According to MACE-MPA-0 (machine-learned potential), ScNb2O6 (P21/c) has a volume of 12 Å³/atom.

At the MACE-MPA-0 (machine-learned potential) level, intermetallic TiCo (Pm-3m) shows a volume of 13 Å³/atom.